Computed values

Compound & Symmetry & Method & Result \\
\hline
TaPd & P4/nmm, #129 & r2SCAN & root-mean-square displacement of tantalum along the c axis at 298 K 0.061 angstrom; Ta RMS displacement ⊥ c at 298 K 0.059 angstrom; root-mean-square displacement of palladium along the c axis at 298 K 0.065 angstrom; Pd RMS displacement ⊥ c at 298 K 0.075 angstrom \\
CaNiSi2 & Cmcm, #63 & r2SCAN & rms displacement of Ca along the a axis at 298 K 0.078 angstrom; square root of the b-axis mean-square displacement of Ca at 298 K 0.086 angstrom; root-mean-square displacement of calcium along the c axis at 298 K 0.079 angstrom; rms displacement of Ni along the a axis at 298 K 0.080 angstrom; square root of the b-axis mean-square displacement of Ni at 298 K 0.080 angstrom; root-mean-square displacement of nickel along the c axis at 298 K 0.076 angstrom \\
MnZrSe3 & C2/m & r2SCAN & rms displacement of Se along the a axis at 298 K 0.119 angstrom; square root of the b-axis mean-square displacement of Se at 298 K 0.111 angstrom; root-mean-square displacement of selenium along the c axis at 298 K 0.116 angstrom \\
Pr2BC & C2/m, #12 & r2SCAN+rVV10 & rms displacement of Pr along the a axis at 298 K 0.093 angstrom; square root of the b-axis mean-square displacement of Pr at 298 K 0.092 angstrom; root-mean-square displacement of praseodymium along the c axis at 298 K 0.089 angstrom; rms displacement of B along the a axis at 298 K 0.109 angstrom; square root of the b-axis mean-square displacement of B at 298 K 0.103 angstrom; root-mean-square displacement of boron along the c axis at 298 K 0.090 angstrom \\
Ruddlesden-Popper Ca4Ti3O10 & - & r2SCAN & rms displacement of Ca along the a axis at 298 K 0.087 angstrom; square root of the b-axis mean-square displacement of Ca at 298 K 0.091 angstrom; root-mean-square displacement of calcium along the c axis at 298 K 0.077 angstrom; rms displacement of Ti along the a axis at 298 K 0.068 angstrom; square root of the b-axis mean-square displacement of Ti at 298 K 0.067 angstrom; root-mean-square displacement of titanium along the c axis at 298 K 0.069 angstrom \\
beta-RbCuC2 & - & r2SCAN & root-mean-square displacement of rubidium along the c axis at 298 K 0.269 angstrom; Rb RMS displacement ⊥ c at 298 K 0.160 angstrom; root-mean-square displacement of copper along the c axis at 298 K 0.101 angstrom; Cu RMS displacement ⊥ c at 298 K 0.177 angstrom; root-mean-square displacement of carbon along the c axis at 298 K 0.103 angstrom; C RMS displacement ⊥ c at 298 K 0.168 angstrom \\
perovskite lanthanum indate & - & r2SCAN & rms displacement of La along the a axis at 298 K 0.073 angstrom; square root of the b-axis mean-square displacement of La at 298 K 0.080 angstrom; root-mean-square displacement of lanthanum along the c axis at 298 K 0.076 angstrom; rms displacement of In along the a axis at 298 K 0.063 angstrom; square root of the b-axis mean-square displacement of In at 298 K 0.064 angstrom; root-mean-square displacement of indium along the c axis at 298 K 0.064 angstrom \\
Cd2SnGeAs4 & I-4, #82 & r2SCAN+rVV10 & root-mean-square displacement of cadmium along the c axis at 298 K 0.135 angstrom; Cd RMS displacement ⊥ c at 298 K 0.131 angstrom; root-mean-square displacement of tin along the c axis at 298 K 0.100 angstrom; Sn RMS displacement ⊥ c at 298 K 0.105 angstrom; root-mean-square displacement of germanium along the c axis at 298 K 0.096 angstrom; Ge RMS displacement ⊥ c at 298 K 0.100 angstrom \\
Bi2GeSe4 & R3m & r2SCAN+rVV10 & root-mean-square displacement of bismuth along the c axis at 298 K 0.139 angstrom; Bi RMS displacement ⊥ c at 298 K 0.098 angstrom; root-mean-square displacement of germanium along the c axis at 298 K 0.136 angstrom; Ge RMS displacement ⊥ c at 298 K 0.124 angstrom; root-mean-square displacement of selenium along the c axis at 298 K 0.131 angstrom; Se RMS displacement ⊥ c at 298 K 0.101 angstrom \\
Ag2SiSe3 & P21/c, #14 & r2SCAN & rms displacement of Se along the a axis at 298 K 0.127 angstrom; square root of the b-axis mean-square displacement of Se at 298 K 0.132 angstrom; root-mean-square displacement of selenium along the c axis at 298 K 0.133 angstrom \\
Ca2Cr3O8 & P-1 & r2SCAN+U & rms displacement of O along the a axis at 298 K 0.077 angstrom; square root of the b-axis mean-square displacement of O at 298 K 0.077 angstrom; root-mean-square displacement of oxygen along the c axis at 298 K 0.079 angstrom \\
BaSrMnS3 & Pnma & r2SCAN+rVV10 & rms displacement of Mn along the a axis at 298 K 0.103 angstrom; square root of the b-axis mean-square displacement of Mn at 298 K 0.095 angstrom; root-mean-square displacement of manganese along the c axis at 298 K 0.102 angstrom; rms displacement of S along the a axis at 298 K 0.106 angstrom; square root of the b-axis mean-square displacement of S at 298 K 0.096 angstrom; root-mean-square displacement of sulfur along the c axis at 298 K 0.100 angstrom \\
baddeleyite-type tantalum oxynitride & - & r2SCAN & rms displacement of N along the a axis at 298 K 0.062 angstrom; square root of the b-axis mean-square displacement of N at 298 K 0.056 angstrom; root-mean-square displacement of nitrogen along the c axis at 298 K 0.057 angstrom \\
Rb3Sr2UO6 & C2/m, #12 & r2SCAN+U & rms displacement of Rb along the a axis at 298 K 0.132 angstrom; square root of the b-axis mean-square displacement of Rb at 298 K 0.121 angstrom; root-mean-square displacement of rubidium along the c axis at 298 K 0.116 angstrom; rms displacement of Sr along the a axis at 298 K 0.075 angstrom; square root of the b-axis mean-square displacement of Sr at 298 K 0.075 angstrom; root-mean-square displacement of strontium along the c axis at 298 K 0.096 angstrom \\
Ba2Cd2Sb3 & C2/m, #12 & r2SCAN+rVV10 & rms displacement of Sb along the a axis at 298 K 0.108 angstrom; square root of the b-axis mean-square displacement of Sb at 298 K 0.107 angstrom; root-mean-square displacement of antimony along the c axis at 298 K 0.104 angstrom \\
Mg2FeTeO6 & P1, #1 & r2SCAN+U & rms displacement of Mg along the a axis at 298 K 0.071 angstrom; square root of the b-axis mean-square displacement of Mg at 298 K 0.072 angstrom; root-mean-square displacement of magnesium along the c axis at 298 K 0.078 angstrom; rms displacement of Fe along the a axis at 298 K 0.070 angstrom; square root of the b-axis mean-square displacement of Fe at 298 K 0.070 angstrom; root-mean-square displacement of iron along the c axis at 298 K 0.079 angstrom \\